{"formula": "pair of bare Mo(110) and, as its reference, amorphous SiO2 with 4.1 OH/nm²", "case": "initial uptake of MoCl5 after the inhibitor 1,3-dimethylimidazol-2-ylidene (100 Pa; a full layer wherever it stays), P_prec = 10 Pa", "xc": "transition-state theory on optB88-vdW//r2SCAN+rVV10 (no better than guessing on published processes)", "remark": "r2SCAN+rVV10 missed its lab check on sticking probabilities; first steps on ideal surfaces, not a film's selectivity; one patch of a glass that a learned potential made; the slab has a lower form; this approach missed its lab check on selectivity; uptake on Mo(110) may be too high; uptake on SiO2 may be too low", "log10[uptake rate on Mo(110) / uptake rate on SiO2] at 250 °C": 0.0, "log10[uptake rate on Mo(110) / uptake rate on SiO2] at 400 °C": 0.4}